compound; space group; case; functional; remark; result
diamond cubic Si; Fd3̄m; (Clᵢ + Sb_Si) complex, overall spin moment 1 μB when the defect charge is +1, 0 μB when it is 0, metastable arrangement when it is +1; HISS; "it has rearranged away from the named sites; one charge is never the lowest (negative U); the pair isn't bound at some charges; other motions may carry the capture; one vibration describes it poorly; such barriers missed their lab check, and real ones can be far lower"; electron capture barrier from Marcus theory (initial charge state +1) 0.45 eV
m-HfO₂; -; Irᵢ defect, overall spin moment 1 μB when the defect charge is 0, 0 μB when it is -1, metastable arrangement when it is 0; r2SCAN; "one charge is never the lowest (negative U); the carrier changes its orbital on the way; the host also self-traps holes; such barriers missed their lab check, and real ones can be far lower"; Marcus hole-capture barrier, q = -1 0.60 eV
wurtzite GaN; P6₃mc; Ru_Ga defect, net magnetization 0 μB (q = +1), 1 μB (q = 0); DD-r2SCAN; such barriers missed their lab check, and real ones can be far lower; "electron capture barrier from Marcus theory (initial charge state +1) 0.07 eV; classical barrier for hole capture at charge state 0 (configuration-coordinate diagram) 1.51 eV; Marcus hole-capture barrier, q = 0 1.30 eV"
ordered Hf₀.₅Zr₀.₅O₂; Pc; V_Zr defect, net magnetization 1 μB (q = -1), 0 μB (q = -2); HISS; "the host also self-traps holes; such barriers missed their lab check, and real ones can be far lower"; Marcus hole-capture barrier, q = -2 0.07 eV